Calculated properties

Formula, Case, Method, Remark, ν̃_harm [cm-1]
low-cristobalite SiO2(101) (single-silanol coverage: 4.9 nm⁻²), "band of the bend of OH bonded to Zn (one mode per cell) at the reacting site before the step Zn-O-H* + Hf(NMe2)4 → Zn-O-Hf(NMe2)3* + HNMe2 (earlier: ZnMe2 binds at O-H and loses Me as CH4, then H2O replaces the grafted group's Me with OH, releasing CH4), 1.6 nm² cell", GGA-PBEsol, such values missed their lab check in r2SCAN+rVV10, 784